| compound | symmetry | case | theory | remark | result |
|---|---|---|---|---|---|
| tetragonal La2NP | No. 129 | - | SevenNet-0 (machine-learned potential) | - | E_form -1.39 eV/atom |
| trigonal Zr2TiS2Se4 | No. 156 | -2% biaxial strain in the (0001) plane | r2SCAN+D3(BJ) | - | V/N 22.7 Å³ per atom |
| Ti2Fe2RhPtAl2 | P-4m2 | - | AM05 | doubtful | net magnetization 0.02 μB/atom |
| In3Al2P3Sb2 | Imm2 | -1% uniaxial strain along [100] | DFT (PBEsol) | - | harmonic mean of the directional hole effective masses 0.139 m_e; strain energy per atom 0.708 meV atom⁻¹; uniaxial normal stress (compression negative) -0.845 GPa |